Simulation summary

Tl2CdUS4 (thallium cadmium uranium sulfide) in P2/m by r2SCAN+rVV10 shifted to the HSE06 gap -> n(589 nm) nearly ⊥ bc 2.73, n at 589 nm along the indicatrix axis 7° from the crystallographic c axis 2.87, real part of the refractive index for E ∥ b at 589 nm 2.94
ThTi2O6 (thorium titanium oxide) in C2/c by r2SCAN shifted to the HSE06 gap -> RI at 589 nm (vibration direction 39° from a) 2.17, real part of the refractive index for E ∥ b at 589 nm 2.27, n at 589 nm along the indicatrix axis 14° from the crystallographic c axis 2.30